We ran a collision-limit estimate on CCSD(T)//PBE0-D3(BJ) on the gas-phase reaction InCl2(OSiMe3) → InCl2 + OSiMe3 (remark: not checked against measurements) and found that its log10 of an upper bound on the high-pressure rate constant in s⁻¹ (200 °C) is -21.2, its log10 of an upper bound on the high-pressure rate constant in s⁻¹ (300 °C) is -14.1 and its log10 of an upper bound on the high-pressure rate constant in s⁻¹ (400 °C) is -9.0.
We ran r2SCAN with half a core hole on an O atom (neighbours Zn at 1.85 Å (which has 4 O), In at 2.13 Å (6 O), In at 2.19 Å (6 O); 3.82 Å from the defect) at an O vacancy (charge 0; the missing O was bonded to 4 In; nearest metals In at 1.7 Å, In at 2.2 Å, In at 2.3 Å, In at 2.6 Å and Zn at 3.1 Å) in amorphous In-Zn-O with In:Zn = 1:1 (remark: such values missed their lab check; a learned potential made the glass; includes a lasting rearrangement of the glass) and found that its shift of the onset of the O K-edge absorption (relative to the same atom without the defect) is -0.22 eV and its shift of the centroid of the O K-edge absorption (relative to the same atom without the defect) is 0.32 eV.
When Oᵢ-Hf_Si in quartz (O₂Si) in #154 (charge -1, spin 1/2, about C1 symmetry, nucleus: Si with 4 O at 1.59 to 1.63 Å, 2.96 Å from the atom with the most spin) is calculated with r2SCAN on HSE06 geometries, the net spin on the atom (in its Voronoi cell) is 0.000 electrons.
We ran r2SCAN on HSE06 geometries on Fᵢ-Au_Si in diamond cubic Si (charge -1, spin 1/2, about Cs symmetry, nucleus: F with 1 Si at 1.63 Å, part of the defect, 2.67 Å from the atom with the most spin) (remark: sensitive to the k-mesh) and found that its net spin on the atom (in its Voronoi cell) is 0.013 electrons.
We ran ωB97M-V//r2SCAN+rVV10 on the reaction O-H* + HfCl4 → O-HfCl3* + HCl at a full inhibitor layer of (dimethylamino)trimethylsilane (bound by SiMe3(NMe2) + H* → SiC3H9* + C2H7N; 2.5 per nm²) on amorphous HfO2 with 6.7 OH per nm² (1.19 nm² cell) (remark: not checked against measurements; one patch of a glass that a learned potential made) and found that its transition-state energy (relative to the separated reactants) is -0.50 eV, its activation barrier (from the adsorbed state) is 1.08 eV, its shift of the transition-state energy by the inhibitor (inhibited less uninhibited surface, each at its best site) is 1.10 eV, its reaction energy (from the separated reactants to the adsorbed products) is -0.75 eV and its reaction energy (from the separated reactants to the separated products) is -0.60 eV.
We ran DFT (r2SCAN) on the I1 stacking fault on (0001) in Re in P63/mmc (under 2% tensile biaxial strain in the plane) (remark: not checked against measurements) and found that its fault energy is 35.1 mJ/m².
When a short-circuited metal-insulator-metal stack (metal: Rh(110), insulator: wurtzite Al₀.₆₇Sc₀.₃₃N(0001)) (8 cation layers thick, ordered alloy with minority cations in zigzag chains, fcc Rh strained to match the film, abrupt interfaces, single domain) is calculated with PBEsol on r2SCAN+rVV10 geometries (remark: not checked against measurements; the electrode is strained by up to 5.0%), the out-of-plane electric field in the film (negative if it opposes the polarization) is -4.8 MV/cm.
When Clᵢ migration in α-GaN (path: the lowest for long-range travel, charge +1) is calculated with hybrid DFT (HSE06) (remark: a rival form or path lies close; not checked against measurements), the migration volume (positive if pressure raises the barrier) is 1.4 Å³, the slope of the migration barrier with tensile biaxial strain in the (001) plane is -200 meV/%, the slope of the migration barrier with tensile strain under uniaxial stress along [100] (minimum over orientations) is -112 meV/% and the slope of the migration barrier with tensile strain under uniaxial stress along [100] (maximum over orientations) is 19 meV/%.